Computed values

crystal & space group & system & functional & remark & result \\
\hline
adsorbate-free Co (0001) facet & - & F atom (bonded to 3 Co of the surface; one of 3 alike) of reacted NF3 (split into N (on Co) and 3 × F (on Co)), adsorbed at an areal density of 1.19/nm² & r2SCAN+rVV10 & other products may be lower & shortest F(adsorbate)–Co(surface) bond length 2.01 Å; longest F–Co bond length to the surface 2.05 Å; height h above the top non-H atom of the adsorbate-free slab 1.5 Å \\
one Mn atom on free-standing monolayer 1H-MoSe2 with a vacancy of one Mo and three of its Se neighbours (cut from the upper face) & - & - & HSE06+rVV10 on r2SCAN+rVV10 geometries & the same calculation in r2SCAN+rVV10 missed its lab check & maximum binding energy over all sites, relative to the free atom (positive = bound) 3.78 eV; ΔE at the most stable site, relative to an adatom on the defect-free sheet -3.10 eV \\
cobalt disilicide(221) surface & Fm-3m & outer planes as cut: Si2/Co/Si2/Co at depths of 0.0/0.4/0.9/1.3 Å & rev-vdW-DF2 & not checked against measurements & γ_surf (at mid-range chemical potentials) 1.91 J/m2; γ_surf (Si-poor limit) 1.94 J/m2; γ_surf (Si-rich limit) 1.88 J/m2 \\
AlN & P63mc & As on N's site at the inversion domain boundary of the type IDB* on (10-10), charge 0 & r2SCAN & - & QTAIM charge of As in the site adjacent to the fault plane -2.33 e; nearest-neighbour distance of As at the site closest to the fault plane 2.208 Å; Bader charge on As in the bulk-like region far from the fault -2.31 e; nearest-neighbor distance of As far from the fault 2.224 Å; relaxation volume at a bulk-like site far from the fault plane 17.7 Å³ \\